crystal & symmetry & system & theory & remark & specific surface energy [J m-2] \\
\hline
monoclinic AlAuMgCa & C2/m & (001) surface, d_slab = 22.7 Å & r2SCAN & - & 1.02 \\
orthorhombic lithium superoxide & Pbca & (001) surface, d_slab = 11.0 Å & PBEsol+D3(BJ) & doubtful: it includes the strain energy of another functional's geometry & 0.64 \\
tetragonal In2ScY2 & P4/mbm & (100) surface, d_slab = 15.6 Å & r2SCAN+D3(BJ) & - & 1.59 \\
Ni3Si4 & R-3m & (11-20) surface, 9.0 Å film & r2SCAN & - & 1.76 \\
tetragonal Pt4Rh4V & I4/mmm & (110) surface, d_slab = 5.8 Å & r2SCAN & - & 2.10 \\
In5Sn6 & C2/m & (110) surface, 16.2 Å film & LDA & doubtful: it includes the strain energy of another functional's geometry & 0.48 \\
rhombohedral Y4C2Te & R-3m & (11-20) surface, d_slab = 9.2 Å & r2SCAN & - & 1.11 \\
trigonal ordered KPbAs0.5Sb0.5 & P3m1 & (11-20) surface, d_slab = 6.6 Å & HSE06 & - & 0.31 \\
HgSbP & P3m1 & (11-20) surface, 3.8 Å film & r2SCAN & - & 0.20 \\
Nb6VPt & I4/mmm & (100) surface, 11.4 Å film & vdW-DF3-opt1 & doubtful: it includes the strain energy of another functional's geometry & 2.44 \\
cubic MoV2Ti & Fm-3m & (110) surface, d_slab = 4.3 Å & r2SCAN & - & 2.38 \\
Au2Sn3 & P63/mmc & (0001) surface, 19.7 Å film & rev-vdW-DF2 & doubtful: it includes the strain energy of another functional's geometry & 0.62 \\
monoclinic Zn2HgSSe2 & Cm & (010) surface, d_slab = 4.0 Å & PBEsol & - & 0.28 \\
tetragonal Ga3MgBa & I-4m2 & (100) surface, d_slab = 11.3 Å & PBEsol & - & 0.85 \\
orthorhombic PdRh4 & Immm & (001) surface, d_slab = 20.2 Å & r2SCAN+D3(BJ) & - & 3.17 \\
monoclinic ZnSb2 & P2_1/c & (001) surface, d_slab = 4.3 Å & PBEsol & - & 0.46 \\
trigonal Zr2ScN3 & P-3m1 & (10-10) surface, d_slab = 8.3 Å & HSE06 & doubtful: it includes the strain energy of another functional's geometry & 3.14 \\
hexagonal Al3PdIr2Zr3 & P-62m & (10-10) surface, d_slab = 18.5 Å & r2SCAN & - & 2.27 \\
Ta4Nb5 & P-3m1 & (10-10) surface, 16.1 Å film & r2SCAN+SOC & doubtful: it includes the strain energy of another functional's geometry & 2.66 \\
tetragonal PtCo2Fe & I-4m2 & (100) surface, d_slab = 5.4 Å & HISS & doubtful: it includes the strain energy of another functional's geometry & 1.48 \\
orthorhombic scandium digermanide & Cmcm & (001) surface, d_slab = 9.4 Å & MACE-MPA-0 (machine-learned potential) & - & 1.12 \\
rhombohedral ordered Cd0.8Zn0.2S0.8Se0.2 & R3m & (11-20) surface, d_slab = 8.2 Å & HSE06 & - & 0.38 \\
GaSn2Bi & I-42d & (110) surface, 9.1 Å film & PBEsol & - & 0.54 \\
tetragonal PtIr & I4_1/amd & (001) surface, d_slab = 7.8 Å & PBEsol & - & 2.74 \\